First-principles data

## amorphous-phase InGaZnO4, O atom (bonded to 2 Ga and 1 Zn; 3.13 Å from the defect) at an O vacancy holding one H (charge +1; as H on metal; the missing O was bonded to 1 Ga and 2 Zn; nearest metals Zn at 1.8 Å, Zn at 2.6 Å, Ga at 3.5 Å, Zn at 3.6 Å and Zn at 3.6 Å)
LAK on r2SCAN geometries results
remark: such values missed their lab check; a learned potential made the glass; includes a lasting rearrangement of the glass; the sign means little, as η is near 1
¹⁷O quadrupole coupling C_Q (eQV_zz/h): 3.93 MHz